Calculated properties

r2SCAN meta-GGA gives triclinic K2Mg(SO4)2·2H2O in P-1 an avg. Bader charge (K) of 0.89 e, an avg. Bader charge (Mg) of 1.79 e, an avg. Bader charge (H) of 0.64 e, an avg. Bader charge (S) of 4.08 e and an avg. Bader charge (O) of -1.43 e.

r2SCAN meta-GGA gives hexagonal TiRh3Ge2 in P63/mmc an avg. Bader charge (Ti) of 1.55 e, an avg. Bader charge (Rh) of -0.70 e and an avg. Bader charge (Ge) of 0.27 e.

r2SCAN+U gives Y5V2O12 in C2/m an avg. Bader charge (Y) of 2.25 e, an avg. Bader charge (V) of 2.29 e and an avg. Bader charge (O) of -1.32 e.

r2SCAN meta-GGA gives orthorhombic Ba3In2Si2 in Immm an avg. Bader charge (Ba) of 1.20 e, an avg. Bader charge (In) of -0.45 e and an avg. Bader charge (Si) of -1.34 e.